Task: estimate the PBEsol+DMFT result for the Cu_Ni defect in rutile nickel fluoride (substituted fraction x = 1/8).
Answer: maximum long-time d-shell magnetic moment in the paramagnetic phase 1.933 Bohr magnetons and highest instantaneous on-site magnetic moment of the d electrons 1.950 Bohr magnetons

Q: What does PBEsol+DMFT give for the Ir_Co defect (site 4 of 5) in Co5Ru in P-3m1 (with 10% iridium)?
A: The maximum long-time d-shell magnetic moment in the paramagnetic phase is 0.835 Bohr magnetons and the highest instantaneous on-site magnetic moment of the d electrons is 1.656 Bohr magnetons.